According to PBEsol+SOC, CrTiSiC3 (P3m1) (on the lattice of WTiSiC3) has a calculated band gap of 0.00 eV.